[PET-OMat-S (machine-learned potential)] Hg₃Ta (P6̄m2), lattice fixed to that of TaAu₃: bulk modulus K = 201 GPa
[MACE-MPA-0 (machine-learned potential)] W₈Nb (I4/mmm): bulk modulus K = 351 GPa
[r²SCAN] InLuO₃ (R3c), lattice fixed to that of LuBiO₃: bulk modulus K = 75 GPa
[GGA-PBEsol] Li7Sn (P-1): bulk modulus K = 20 GPa
[SevenNet-0 (machine-learned potential)] CuPt₁₂Fe₃ (P4/mmm) (remark: not the ground state): bulk modulus K = 241 GPa
[MACE-MPA-0 (machine-learned potential)] CuAuSe (Cmcm): bulk modulus K = 47 GPa
[r²SCAN] Ni2AuIn4 (R-3m): bulk modulus K = 92 GPa
[SevenNet-l3i5 (machine-learned potential)] NbMoInC (P-3m1): bulk modulus K = 162 GPa